Simulation summary

FePd2Ni6 intermetallic (No. 12), (010) face, 5.3 Å film by DFT-PBEsol => calculated band gap Eg 0.00 eV
francium manganese bromide (FrMnBr3) (No. 194), neutral vacant Br site (Va_Br), 30-atom cell by DFT-r2SCAN (remark: not the ground state) => total magnetization of the cell 29 μ_B, largest atomic spin magnetic moment 4.496 μ_B
Sr2Pd2Ag (P4/mbm), (100) surface, 7.4 Å film by WC => calculated band gap Eg 0.00 eV
Li2HgSiSe4 (No. 121), (100) face, 11.4 Å film by DFT-PBEsol => E_surf 0.42 J/m^2
La3RhIn3Sn2 (P-62m) by DFT-HSE06 (remark: doubtful: it includes the strain energy of another functional's geometry) => formation energy from the elements -0.86 eV atom⁻¹
indium gallium aluminum arsenide (In5GaAl2As8) (No. 6) by DFT-r2SCAN => lattice constant a 6.883 Å, lattice parameter b 4.188 Å, cell length c 14.56 Å
TiRh6Au2 (Immm) by DFT-r2SCAN => calculated density 13.32 g/cm3, mean distance to the closest neighbouring atom 2.675 Å, lattice constant a 3.853 Å, lattice parameter b 8.271 Å, cell length c 8.284 Å, mean Rh–neighbor distance (12 nearest neighbors) 2.748 Å
alpha-cristobalite BeF2 (No. 92) by DFT-r2SCAN => formation energy from the elements -3.50 eV atom⁻¹ [measured: BeF2 (phase not stated): formation enthalpy -3.5 eV/atom (298 K)]
ordered InP0.5Sb0.5 (No. 6) by DFT-r2SCAN => lattice constant a 6.215 Å, lattice parameter b 4.401 Å, cell length c 13.22 Å
YAlCO (No. 186) by DFT-HSE06 => volume per atom 13.3 Å3/atom
chalcopyrite MgSiAs2 (I-42d), Bi substituting for Mg, 1 in 16 by PET-OMat-S (machine-learned potential) => substitution energy E_sub 2.18 eV
MnRh6Cd4In intermetallic (No. 38) by PET-OMat-S (machine-learned potential) => formation energy from the elements -0.12 eV atom⁻¹
hafnium germanide (Hf2Ge) (No. 189), Ti dopant on a Hf site (Ti_Hf) (11-fold site), 1 in 18 by PET-MAD-S 1.6 (machine-learned potential) => substitution energy E_sub 0.32 eV
C40 TaSi2 (No. 181), Re dopant on a Ta site (Re_Ta), 1 in 18 by DFT-PBEsol => substitution energy E_sub 0.79 eV
Sc2Sn3Bi (I41/amd) by DFT-PBEsol => density of electronic states g(E) within roughly 0.4 eV on either side of the Fermi level 0.492 states/eV per atom
Ba3Au intermetallic (No. 166), (11-20) face, 13.8 Å film by DFT-HSE06 => calculated band gap Eg 0.00 eV
HfPdGa2 intermetallic (No. 62) by DFT-HSE06 (remark: doubtful: it includes the strain energy of another functional's geometry) => formation energy from the elements -0.73 eV atom⁻¹
Y8C3NS4 (No. 166), Te dopant on a S site (Te_S) (site 2 of 2), 1 in 8 by MACE-MPA-0 (machine-learned potential) => substitution energy E_sub 2.45 eV
chromium indium sulfide (Cr2InS4) (No. 141), Co dopant on a Cr site (Co_Cr), 1 in 8 by DFT-PBEsol => density of electronic states g(E) within roughly 0.4 eV on either side of the Fermi level 0.471 states/eV per atom, spin polarization near the Fermi level -6.91 %, total magnetization of the cell 21.48 μ_B, largest atomic spin magnetic moment 2.789 μ_B
CsKSiH6 (No. 216), (110) face, 5.7 Å film by PBEsol+D3(BJ) => ionization potential (IP) 3.89 eV
CaAg2GeS4 (I222), (100) surface, 6.8 Å film by DFT-r2SCAN => E_surf 0.24 J/m^2
ordered Sn0.375Ge0.625 (No. 115), neutral vacant Ge site (Va_Ge) (next to 4 Sn), 32-atom cell by DFT-HSE06 => density of electronic states g(E) within roughly 0.4 eV on either side of the Fermi level 0.185 states/eV per atom
Ba3Zn2Sn2 intermetallic (No. 12), Y dopant on a Ba site (Y_Ba) (8-fold site), 1 in 12 by DFT-HSE06 => density of electronic states g(E) within roughly 0.4 eV on either side of the Fermi level 0.490 states/eV per atom
sodium silver fluoride (NaAgF2) (No. 12), (100) face, 13.6 Å film by DFT-HSE06 => calculated band gap Eg 3.62 eV
Sr4Ag4Te3SBr4 (I4mm) by BEEF-vdW => me* 0.22 m_e
TaMoS2Se2 (No. 10) by DFT (LDA) => density of electronic states g(E) within roughly 0.4 eV on either side of the Fermi level 0.533 states/eV per atom
wurtz-stannite Cu2FeSiS4, In dopant on a Si site (In_Si), 1 in 4 by r²SCAN+rVV10 => substitution energy E_sub 0.62 eV
Be17Zr2 intermetallic (No. 166), Y dopant on a Zr site (Y_Zr), 1 in 4 by DFT-r2SCAN => substitution energy E_sub 1.05 eV
AuNiBi2 intermetallic (No. 164), neutral Bi on the Ni site (Bi_Ni), 36-atom cell by mBEEF => density of electronic states g(E) within roughly 0.4 eV on either side of the Fermi level 0.437 states/eV per atom
yttrium germanide (YGe) (No. 62), (100) face, 3.9 Å film by DFT-PBEsol => E_surf 1.70 J/m^2
Ag2SiSe3 (No. 36) by SevenNet-l3i5 (machine-learned potential) (remark: without LO-TO splitting) => highest-frequency Γ mode without LO–TO splitting 437 cm^-1
Sc2ZrIn intermetallic (No. 119), (100) face, 4.3 Å film by MACE-MPA-0 (machine-learned potential) => E_surf 1.10 J/m^2